Calculated properties

In2O3 (cubic, Ia-3) with a substitutional W content of 9.5×10²⁰/cm³ (3.12% of In lattice sites) (periodic array of neutral dopants, site beside 6 O, at the undoped r2SCAN lattice, site symmetry 2) was studied in r2SCAN (remark: not checked against measurements; another form is close in energy, and other methods may prefer it), where its average bond length around W equals 2.059 Å, its minimum nearest-neighbour distance of W equals 2.012 Å, its largest first-shell W–neighbor separation equals 2.149 Å, its displacement Δr of W relative to the host lattice site equals 0.02 Å, its supercell magnetic moment per dopant atom equals 1.88 Bohr magnetons and its ⟨dNN⟩ of the replaced atom in the pure host equals 2.189 Å.